Simulation summary

We ran r²SCAN on trigonal K₂Pb₂Ge₂O₇ [#147] and found that its conduction-band effective mass parallel to the ab plane is 0.48 m0 and its electron effective mass along the c axis is 1.1 m0.

We ran r²SCAN on monoclinic Na₄Li₅(BO₃)₃ [#15] and found that its me* along b is 0.58 m0, its conduction-band effective mass 32° off the bc-plane normal is 0.60 m0 and its electron effective mass in a direction tilted 32 degrees from the c axis is 0.66 m0.

When NbPS6 [I41/acd] is calculated with r²SCAN+rVV10, the conduction-band effective mass parallel to the ab plane is 7.5 m0 and the electron effective mass along the c axis is 0.63 m0.

We ran r²SCAN+rVV10 on orthorhombic thallium(I) chloride [#63] and found that its a-axis electron effective mass is 0.31 m0, its electron effective mass along the c axis is 0.36 m0 and its me* along b is 0.38 m0. In the lab, TlCl (Pm-3m) shows an electron mass of 0.56 m_e (polaron mass, low temperature, cyclotron resonance). In the lab, TlCl (phase not stated) shows an electron mass of 0.551 m_e (polaron mass, at 5 K or lower, cyclotron resonance).

We ran r²SCAN on Li5Hf2F13 [C2/m] and found that its me* (15° from c*) is 2.8 m0, its me* along b is 4.6 m0 and its electron mass 15° off the a-axis is 22 m0.

When Cu3MoO5(SO4) [Pnma] is calculated with r²SCAN, the electron effective mass along the c axis is 5.5 m0, the me* along b is 14 m0 and the a-axis electron effective mass is 29 m0.

When orthorhombic BaMgMnS₃ [#63] is calculated with r²SCAN, the a-axis electron effective mass is 0.48 m0, the me* along b is 0.79 m0 and the electron effective mass along the c axis is 0.95 m0.

When orthorhombic CsGdZnS₃ [#63] is calculated with r²SCAN+rVV10, the a-axis electron effective mass is 0.72 m0, the electron effective mass along the c axis is 2.2 m0 and the me* along b is 3.6 m0.

We ran r²SCAN+U on Fe2Al4Si5O18 [Cccm] and found that its a-axis electron effective mass is 16 m0, its electron effective mass along the c axis is 19 m0 and its me* along b is 42 m0.

We ran r²SCAN+rVV10 on monoclinic C₉H₂₀Cl₄N₄O₂Si [#4] and found that its electron effective mass at 15° from [101] is 2.4 m0 and its electron effective mass at 11° from [101̄] is 4.1 m0.

We ran r²SCAN on hexagonal K₂GeSi₃O₉ [#176] and found that its conduction-band effective mass parallel to the ab plane is 0.50 m0 and its electron effective mass along the c axis is 0.43 m0.

When monoclinic Tl₂PaBr₆ [#14] is calculated with r²SCAN+rVV10, the me* (3° from c*) is 15 m0, the me* along b is 16 m0 and the electron mass 3° off the a-axis is 19 m0.

We ran r²SCAN+U on Sr2CeTaO6 [P21/c] and found that its me* along b is 0.87 m0, its conduction-band effective mass 5° off the bc-plane normal is 1.1 m0 and its electron effective mass in a direction tilted 5 degrees from the c axis is 1.1 m0.

When monoclinic CH₄N₆ [#14] is calculated with r²SCAN+rVV10, the me* along b is 6.8 m0, the electron effective mass at 12° from [101̄] is 7.6 m0 and the electron effective mass at 16° from [101] is 27 m0.

When MnFe3Te4 [Cm] is calculated with r²SCAN, the effective electron mass along c* is 1.2 m0, the me* along b is 4.2 m0 and the a-axis electron effective mass is 17 m0.

We ran r²SCAN+rVV10 on orthorhombic K₄BaBr₆ [#63] and found that its a-axis electron effective mass is 0.44 m0, its electron effective mass along the c axis is 0.74 m0 and its me* along b is 0.79 m0.

When C8H10Br2MnN4O2 [C2/c] is calculated with r²SCAN+rVV10, the me* along b is 4.0 m0 and the a-axis electron effective mass is 9.4 m0.

When monoclinic glycine sodium nitrate [#9] is calculated with r²SCAN, the me* along b is 3.3 m0, the electron effective mass in a direction tilted 15 degrees from the c axis is 4.3 m0 and the conduction-band effective mass 15° off the bc-plane normal is 17 m0.

We ran r²SCAN+rVV10 on triclinic C₂₀H₃₉N₅O₇ [#1] and found that its electron mass 2° off the a-axis is 16 m0.

When trigonal TlScSnCl₆ [#149] is calculated with r²SCAN+rVV10, the conduction-band effective mass parallel to the ab plane is 12 m0 and the electron effective mass along the c axis is 4.1 m0.

When trigonal Nb₃SBrCl₆ [#156] is calculated with r²SCAN+rVV10, the conduction-band effective mass parallel to the ab plane is 7.3 m0 and the electron effective mass along the c axis is 1.8 m0.

When monoclinic AgZnF₅ [#15] is calculated with r²SCAN, the me* along b is 1.5 m0, the me* (14° from c*) is 2.7 m0 and the electron mass 14° off the a-axis is 5.0 m0.

We ran r²SCAN on tetragonal CaMg₂MnSe₄ [#139] and found that its conduction-band effective mass parallel to the ab plane is 0.34 m0 and its electron effective mass along the c axis is 0.26 m0.

When monoclinic LiSbS₂ [#15] is calculated with r²SCAN, the electron mass 3° off the a-axis is 0.14 m0, the me* along b is 0.30 m0 and the me* (3° from c*) is 2.4 m0.

We ran r²SCAN+U+rVV10 on MnFe2Cl8 [C2/m] and found that its electron effective mass along the c axis is 5.6 m0.

We ran r²SCAN+U on trigonal LiMnVF₆ [#150] and found that its electron effective mass along the c axis is 22 m0.

We ran r²SCAN+U on triclinic Ca₂NiSbO₆ [#2] and found that its electron effective mass at 8° from [101̄] is 3.0 m0, its effective electron mass along a direction 3° from [010] is 4.0 m0 and its electron effective mass at 25° from [101] is 6.1 m0.

When monoclinic NH₄SbCl₆ [#15] is calculated with r²SCAN+rVV10, the conduction-band effective mass 14° off the bc-plane normal is 1.6 m0, the electron effective mass in a direction tilted 14 degrees from the c axis is 3.2 m0 and the me* along b is 4.0 m0.

We ran r²SCAN+rVV10 on orthorhombic BaY₂Te₄ [#62] and found that its me* along b is 0.25 m0, its electron effective mass along the c axis is 0.64 m0 and its a-axis electron effective mass is 1.1 m0.

We ran r²SCAN+rVV10 on triclinic C₂₀H₂₃N₃O₆S₂ [#1] and found that its electron mass 2° off the a-axis is 8.6 m0 and its effective electron mass along a direction 4° from [010] is 20 m0.

When C6H11N3O6 [P-1] is calculated with r²SCAN+rVV10, the me* (5° from c*) is 4.8 m0 and the effective electron mass along a direction 6° from [010] is 11 m0.

We ran r²SCAN+rVV10 on monoclinic C₁₂H₁₄N₂O₄S [#7] and found that its me* along b is 3.8 m0 and its conduction-band effective mass 6° off the bc-plane normal is 26 m0.